At the r2SCAN level, BaYInO4 (No. 14) shows an average Bader volume of Ba of 23.7 Å3, an average Bader volume of Y of 13.0 Å3, an average Bader volume of In of 11.4 Å3 and an average Bader volume of O of 14.8 Å3.

At the r2SCAN level, Ag2Au3Zn2 (No. 12) shows an average Bader volume of Ag of 16.2 Å3, an average Bader volume of Au of 19.3 Å3 and an average Bader volume of Zn of 12.5 Å3.

At the r2SCAN level, Sr3O2(AsO4) (No. 36) shows an average Bader volume of Sr of 17.6 Å3, an average Bader volume of As of 8.2 Å3 and an average Bader volume of O of 17.7 Å3.

At the r2SCAN level, Y2Au3ZnAl4 (No. 115) shows an average Bader volume of Y of 16.5 Å3, an average Bader volume of Au of 34.0 Å3, an average Bader volume of Zn of 19.9 Å3 and an average Bader volume of Al of 9.2 Å3.

At the r2SCAN level, La2Nb2Ge2N (No. 139) shows an average Bader volume of La of 25.0 Å3, an average Bader volume of Nb of 15.0 Å3, an average Bader volume of Ge of 27.6 Å3 and an average Bader volume of N of 11.3 Å3.

According to r2SCAN+rVV10, C6H6ClN5 (No. 4) has an average Bader volume of C of 9.8 Å3, an average Bader volume of H of 4.6 Å3, an average Bader volume of N of 13.6 Å3 and an average Bader volume of Cl of 36.3 Å3.

At the r2SCAN level, ZnCo2Se4 (Fd-3m) shows an average Bader volume of Zn of 15.0 Å3, an average Bader volume of Co of 10.4 Å3 and an average Bader volume of Se of 23.4 Å3.

According to r2SCAN+rVV10, Ba4SbBr3 (No. 13) has an average Bader volume of Ba of 31.4 Å3, an average Bader volume of Sb of 56.6 Å3 and an average Bader volume of Br of 40.5 Å3.

At the r2SCAN level, YZr2Co9 (No. 166) shows an average Bader volume of Y of 13.9 Å3, an average Bader volume of Zr of 13.9 Å3 and an average Bader volume of Co of 13.7 Å3.

According to r2SCAN, BaSrY4O8 (No. 26) has an average Bader volume of Ba of 22.0 Å3, an average Bader volume of Sr of 16.7 Å3, an average Bader volume of Y of 12.5 Å3 and an average Bader volume of O of 15.4 Å3.

At the r2SCAN level, ordered Ba0.5Sr1.5Ag (No. 12) shows an average Bader volume of Ba of 40.2 Å3, an average Bader volume of Sr of 42.0 Å3 and an average Bader volume of Ag of 43.9 Å3.

At the r2SCAN level, Sc2RuZn3 (No. 166) shows an average Bader volume of Sc of 11.8 Å3, an average Bader volume of Ru of 23.5 Å3 and an average Bader volume of Zn of 16.6 Å3.